Calculated properties

MoOCl2 adsorbed on the Si-terminated Mo3Si(110) surface precovered with 17.7 Si atoms/nm² (surface cell area 1.35 nm²) was studied in rev-vdW-DF2 (remark: the search may have missed a lower arrangement of the layer), where its nearest surface Si distance from adsorbate Mo equals 2.44 Å, its nearest surface Si distance from adsorbate Cl equals 2.34 Å, its nearest surface Si distance from adsorbate O equals 1.64 Å, its largest Mo-Cl bond length inside the adsorbate equals 2.54 Å and its length of the Mo–O bond in the adsorbed state equals 1.98 Å.